DFT results

When the hafnium tin antimonide Hf<sub>5</sub>SnSb<sub>2</sub> (I4/mcm) is calculated with SevenNet-l3i5 (machine-learned potential), the wavenumber of the lowest-lying optical phonon at the Brillouin zone centre (negative if imaginary) is 34.01 1/cm.

We ran TM on a neutral vacant Sb site (site 2 of 2) in In<sub>2</sub>Al<sub>5</sub>As<sub>5</sub>Sb<sub>2</sub> (Cm) (calculated in a cell of 42 atoms) and found that its maximum local spin moment is 0.071 μB.

We ran DFT (PBEsol) on the (100) facet of La-Pt-Zn compound La<sub>6</sub>PtZn<sub>5</sub> (Cmmm) (slab thickness = 7.8 Å) and found that its electronic density of states near the Fermi level (within about 0.2 eV) is 0.928 states/eV per atom.

When NaAgGaAlO<sub>4</sub> (I-4) is calculated with DFT (PBEsol), the bulk modulus K is 101 GPa.